We ran PBEsol on N2 Te1 Zr2 (P6<sub>3</sub>/mmc, no. 194) (under biaxial strain of +1% in the (0001) plane) and found that its atomic volume is 16.5 Å3/atom.
When L12 Ni3Ge (Pm-3m) is calculated with MS-PBEl (remark: doubtful: the average over energy may be far from the value at the Fermi level itself, and can even change the other way), the DOS near E<sub>F</sub> (about ±0.2 eV) is 0.594 states/eV per atom.
When Ge1 Rb2 Se1 Te1 (P2<sub>1</sub>/m, no. 11) is calculated with PBEsol, the heat of formation is -0.73 eV atom⁻¹.
We ran MACE-MPA-0 (machine-learned potential) on Ge1 Hf1 Te1 (P4/nmm, no. 129) (remark: without LO-TO splitting) and found that its highest optical phonon frequency at Γ is 167 cm⁻¹.